First-principles data

Q: What does r2SCAN give for GeSeS2 (space group R-3)?
A: The volume is 29.4 Å³/atom.

Task: estimate the r2SCAN result for Mn4IrPd3 (space group I4mm).
Answer: shear modulus 67 GPa and Young's modulus 173 GPa